| Compound | Symmetry | Functional | Surface formation energy [J m⁻²] |
|---|---|---|---|
| (11-20) Rb6ZnTl6Ge6 surface | R-3, #148 | GGA-PBEsol | 0.16 |